Computed values

r2SCAN+U predicts that orthorhombic Cu1 Na1 O2 (space group No. 63) has a B_0 of 56 GPa.
r2SCAN+U gives FeW2O6 (space group P-1) a D_calc of 7.99 g/cm³ and an E_hull (compound itself excluded from the hull) of 87 meV atom⁻¹.